Calculated properties

compound & symmetry & case & theory & result \\
\hline
MnCo2ZnO4 & Amm2 & - & r2SCAN+U & volume 12.8 Å³ per atom \\
RaNaP & Pnma & (101) face & DFT (r2SCAN) & surface energy 0.53 J/m² \\
Fe3Ba2O7 & R3m & - & DFT (r2SCAN) & shear modulus 17 GPa; Young's modulus 45 GPa \\
GeMoO5 & Ima2 & - & a learned potential, harmonic, on a structure that the potential relaxed and DFT didn't & lowest optical phonon at Γ (negative if imaginary) by a learned potential -25 cm⁻¹; highest phonon at Γ without the LO shift by a learned potential 1037 cm⁻¹; lowest phonon among the waves that double the cell (negative if imaginary) by a learned potential -28 cm⁻¹; most imaginary phonon (negative, or 0 if there is none) by a learned potential -28 cm⁻¹; top of the phonon spectrum by a learned potential 1037 cm⁻¹ \\